Simulation summary

Crystal & System & Functional & Remark & Enthalpy at 298 K relative to the separated reactants [kJ/mol] \\
\hline
post-reaction complex of the ligand exchange AlH(CH3)2 + AlCl3 → AlH(CH3)Cl + Al(CH3)Cl2 in the gas phase & singlet & r2SCAN-D4//ωB97X-D3(BJ) & not checked against measurements & -164.2 \\
product complex of the gas-phase reaction Hf(CH3O)(MeCp)2(CH3) + SiH(NH2)3 → HfH(CH3O)(MeCp)2 + Si(CH3)(NH2)3 & singlet; second reactant: a molecular model of a hydride on nitride; surface modeled: silicon nitride & PBE0-D3(BJ)//ωB97X-D3(BJ) & not checked against measurements & -58.1 \\